DFT results

crystal & space group & system & functional & result \\
\hline
Ag2La5 & C2/c & ISPIN = 1 & r²SCAN & density 6.52 g/cm³; cohesive energy 3.74 eV/atom; states at Fermi level 0.951 per eV per atom \\
Sn2NiLi & R3m & - & r²SCAN & density 6.43 g/cm³; energy above competing phases 45 meV/atom; cohesive energy 3.39 eV/atom; states at Fermi level 0.28 per eV per atom \\
RuBaSi & P4/nmm & - & r²SCAN & density 4.92 g/cm³; energy above competing phases -26 meV/atom; states at Fermi level 0.52 per eV per atom \\
Ca2N & R-3m & - & rev-vdW-DF2 & density 2.24 g/cm³; energy above competing phases -74 meV/atom; states at Fermi level 0.31 per eV per atom \\